{"compound": "zincblende BP", "space_group": "No. 216", "system": "Asᵢ", "method": "HSE06", "distance between As and its nearest neighbor B in the +1 charge state [angstrom]": 1.91, "distance between As and its nearest neighbor B in the 0 charge state [angstrom]": 1.91, "distance between As and its nearest neighbor B in the -1 charge state [angstrom]": 1.92}